Calculated properties

added Mo atom in a-TeO2, mean over cells' lowest sites
functional: r2SCAN+rVV10 on r2SCAN geometries
remark: not checked against measurements; a learned potential made the glass; a charge between them is left out, as it didn't stay on the guest
transition level above valence band (+5/0): 1.32 eV

clean Cu(111), Si atom (in SiH; bonded to H, and to 4 Cu of the surface) of the adsorbed product of the step SiH2* → SiH* + H* (earlier: SiH4 dissociates at its bond to H, then the fragment gives H to the face), coverage 1.14 per nm²
functional: r2SCAN ΔSCF on r2SCAN+rVV10 geometries
remark: its lab check passed, but had no case like this; the product may have lower forms
core-level Si 2p3/2 binding energy (from the Fermi level, calibrated to one measured line): 98.85 eV

amorphous phase of WO3, reaction W-O + NH3 → W-NH2 + H-O of one molecule with one W-O bond, at one 1.94 Å bond picked for a low transition state, with the attacked W bonded to 5 O, and the leaving O to 2 W at an angle of 105° to the bond, with the molecule beside it, before it reacts
functional: r2SCAN+rVV10
remark: a learned potential made the glass; other bonds change too; its cells are open ones, with large voids
Bader charge of the attacked W: 3.05 e
Bader charge of the leaving O: -1.05 e
Bader charge of the molecule's N: -1.27 e
Bader charge of the transferred H: 0.52 e

wurtzite aluminum nitride, Sn replacing Al, charge 0, spin 1/2, about Cs symmetry
functional: PBEsol on HSE06 geometries
remark: this charge is never the stable one
net spin on all the Al atoms: 0.17 electrons
net spin on all the N atoms: 0.59 electrons
net spin on all the Sn atoms: 0.23 electrons

gas-phase ion-pair formation e⁻ + Hdmamp → CH2NMe2⁺ + (CH3)2COH⁻ + e⁻, parent molecule: 1-dimethylamino-2-methyl-2-propanol
functional: CCSD(T)//ωB97X-D3(BJ)
remark: not checked against measurements
thermochemical threshold energy at 0 K: 8.78 eV

α-cristobalite SiO2(101) slab terminated with Cl at an areal density of 4.9 nm⁻², etch step (*O)3SiCl + HF(g) + NH3(g) → (*O)2SiClF + *OH + NH3(g) (HF breaking the Si-O back bond, with NH3 as the proton's relay), 1.63 nm² cell
functional: HSE06-D3(BJ)//r2SCAN+rVV10
remark: not checked against measurements
co-adsorption energy of both molecules before reaction (negative if bound): -0.91 eV
reaction energy (from the separated reactants to the separated products): 0.24 eV
reaction energy (from the separated reactants to the separated products, at the best site found): -0.22 eV
reaction energy (from the separated reactants to the adsorbed products, before desorption): -0.38 eV

Si36F8O68 model of FSG (SiOF) containing 7 atom % F, reaction Si-O + H2S → Si-SH + H-O of one molecule with one Si-O bond, at one 1.62 Å bond picked as typical, with the attacked Si bonded to 4 O, and the leaving O to 2 Si at an angle of 142° to the bond, before the molecule comes
functional: r2SCAN+rVV10
remark: the glass is a bond-switching model
Bader charge of the attacked Si: 3.28 e
Bader charge of the leaving O: -1.63 e

orthorhombic NiSi (nickel monosilicide) (Pnma, #62), random substitution of silicon by aluminum, 6.2 per 100 lattice sites, or 12% of the Si sites, atoms at rest, averaged over directions
functional: r2SCAN + Kubo-Greenwood on PBEsol geometries
remark: over 15% unsure, as the sampled cells differ; the extrapolation to zero broadening is over 20% unsure
residual resistivity: 15.0 μΩ cm
residual resistivity per defect concentration: 2.4 μΩ cm per % of sites

hydroxylated α-Al2O3(0001), with 5.1 terminal OH and 5.1 bridging OH per nm², reaction O-H* + WF6 → O-WF5* + HF (first ligand exchange), 1.37 nm² cell
functional: transition-state theory on r2SCAN+rVV10
remark: this method missed its lab check on barriers; a lower path may exist
log10 of the rate constant of crossing the barrier in s⁻¹ (from the adsorbed state, 400 °C): 7.5

cubic PtAl2 (platinum dialuminide) (Fm-3m, #225), fluorite-type structure, in tension along [211], other stresses relaxed
functional: RPBE
remark: not checked against measurements; in r2SCAN an instability sets in before the peak
engineering tensile strain at the peak stress: 7.8 %

a free-standing (011) film of 8 cation layers cut from polar orthorhombic (Pca21) HfO2, polar axis c, with 3 NH3 taken up on each face per 37 Å² cell
functional: LDA on r2SCAN+rVV10 geometries
remark: not checked against measurements; includes the effect of the field from its faces' net charge; the bare film is only metastable; it may have no barrier to the lower form; only metastable
energy change from the bare film (per NH3 taken up, negative if favorable): -1.384 eV

cubic TaC (tantalum monocarbide) (Fm-3m, #225), I_i migration, at rest I takes a site of C and pushes that atom out
functional: RPBE + harmonic transition-state theory on rescaled r2SCAN geometries and vibrations
remark: not checked against measurements; the small cell strains the interstitial, raising its energy; the small cell strains the saddle, raising its energy; a lower path may have been missed; most of the impurity would be trapped at vacancies, so a measured diffusivity would be lower
log10 of the diffusivity in m²/s (100 °C): -74.9
log10 of the diffusivity in m²/s (400 °C): -44.7
log10 of the diffusivity in m²/s (800 °C): -30.6
activation energy of diffusion (Arrhenius slope at 400 °C): 5.03 eV
log10 of the diffusion prefactor D0 in m²/s (400 °C): -7.0

amorphous InZnO_x (In/Zn = 1/2), Zn atom (bonded to 5 O; to 4 O without the defect; 2.49 Å from the defect) at interstitial H (charge -1; as a hydroxyl; nearest metals Zn at 2.4 Å, Zn at 2.5 Å, Zn at 2.5 Å, Zn at 2.5 Å and In at 3.1 Å)
functional: HSE06 on r2SCAN geometries
remark: such values missed their lab check; a learned potential made the glass; it may ionize in a larger cell; metals trap two of the electrons, and in HSE06 such forms are almost never as stable as charge +1; includes a lasting rearrangement of the glass
quadrupole coupling C_Q of ⁶⁷Zn: -18.6 MHz

rhombohedral bismuth(III) selenide, Ni replacing Bi
functional: r2SCAN+rVV10 with HSE06 band edges
remark: a further charge may be stable; this method missed its lab check
highest stable charge: 0.00 e
lowest stable charge: -1 e

MoS2 multilayer of 5 layers stacked AbA BaB AcA CaC AcA, sites lettered from the bottom, anions in capitals
functional: rev-vdW-DF2
remark: not checked against measurements; this method probably binds layers somewhat too strongly
interlayer binding energy (per interface): 22.74 meV/Å²

beta-Ga2O3 (C2/m), Ag on Ga's site, charge -1, spin 1/2, on the Ga site with 6 O at a mean 2.00 Å, about C1 symmetry, nucleus: Ga with 4 O at 1.81 to 1.87 Å, 3.29 Å from the atom with the most spin
functional: r2SCAN on HSE06 geometries
remark: the isotropic part lacks core polarization; in a test radical the isotropic part was over 25% off the all-electron value
isotropic ⁶⁹Ga hyperfine coupling a: -14.3 MHz
axial ⁶⁹Ga hyperfine coupling b (A∥ = a + 2b): 1.34 MHz

4H-silicon carbide (P63mc, #186), Mg replacing Si paired with vanadium replacing Si, 4H polytype, charge +1, Cs symmetry, local vibrational mode: the 4th highest of 4, mostly of atoms other than the defect's Mg, in a phonon gap
functional: r²SCAN
remark: its lab check passed, but had no case like this
harmonic wavenumber: 647 cm-1
harmonic wavenumber (²⁶Mg in place of ²⁴Mg at the defect's Mg): 647 cm-1

surface reaction HCOOH(ads) → HCO(ads) + OH(ads) on CO-covered Ru(0001) (5.9 CO per nm²), 1.02 nm² cell
functional: RPBE//rev-vdW-DF2
remark: not checked against measurements; an adsorbed state may be short-lived
reaction energy (each species adsorbed separately): -0.17 eV

hexagonal Co (cobalt) (P63/mmc, #194), cleavage along the (10-11) plane, cut between atomic planes 1.56 Å apart
functional: RPBE on rescaled PBEsol geometries
remark: not checked against measurements
relaxed work of separation (both faces together, in the 1×1 cell): 4.34 J/m²
rigid work of separation (both faces together, unrelaxed): 4.38 J/m²
peak traction (in rigid separation, estimated at PBEsol's peak opening): 30.1 GPa

amorphous InGaO_x (In/Ga = 1/2), O atom (neighbours Ga at 1.83 Å (which has 4 O), Ga at 1.93 Å (5 O), In at 2.11 Å (5 O)), defect-free, quenched sample 7, 1 eV broadening, energy scale calibrated to ZnO's measured peak
functional: LAK with a full core hole on r2SCAN geometries
remark: such values missed their lab check; a learned potential made the glass
onset of the O K-edge absorption (where the cross-section reaches 0.25 Mb): 532.21 eV
centroid of the O K-edge absorption (over 528 to 548 eV): 538.88 eV
peak energy of the O K-edge absorption (1st of 4 peaks): 534.3 eV
peak energy of the O K-edge absorption (2nd of 4 peaks): 537.2 eV
peak energy of the O K-edge absorption (3rd of 4 peaks): 539.5 eV
peak energy of the O K-edge absorption (4th of 4 peaks): 545.3 eV

reaction Ti(cyclo[CCHCHCHCH])(CH3)2(Cp)* → Ti(CH3)2(Cp)* + cyclo[CCHCHCHCH]* on Si/Ti-terminated Ti5Si3(0001)
functional: harmonic transition-state theory on RPBE//rev-vdW-DF2
remark: the program warned about an electronic state
log10 of the backward rate constant in s⁻¹ (300 °C, per site at unit coverages): -9.9

6-atom bismuth cluster supported on bare β-Si3N4(0001), lowest form found, unreacted with the surface
functional: PBEsol
remark: the same calculation in r2SCAN+rVV10 missed its lab check; a larger cell may hold a lower, longer shape; the surface is metastable, as it has a lower form
binding energy per atom against isolated adatoms (positive if bound): 0.82 eV
energy to detach one atom as an isolated adatom: 1.52 eV
binding energy per atom against free atoms (positive if bound): 3.90 eV
energy to split into adsorbed clusters of 4 and 2 atoms: 0.40 eV
energy to split into adsorbed clusters of 3 and 3 atoms: 0.29 eV

hydroxylated monoclinic ZrO2(-111), with 4.5 bridging OH per nm², surface Zr atom (bonded to 6 O, and to F of the adsorbate; 1.5 Å below the adsorbate-free surface's top heavy atom) beside intact adsorbed ClF3, coverage 0.75 per nm²
functional: r2SCAN+rVV10
remark: at best metastable, as a reacted form is lower
shortest bond length Zr-O: 2.00 Å
longest bond length Zr-O: 2.43 Å
bond length Zr-F (to the adsorbate): 2.15 Å

orthorhombic Rh2Si (Pnma, #62), Co2Si-type structure, axes b < a < c, in tension along [001], other stresses relaxed
functional: PBEsol
remark: the same calculation in r2SCAN missed its lab check
ideal tensile strength (first peak of the true stress): 13.4 GPa